{"compound": "tau-manganese aluminum", "space_group": "P4/mmm", "method": "BEEF-vdW", "frequency of the lowest Γ-point optical mode (negative values denote imaginary frequencies) [cm^-1]": 283.4}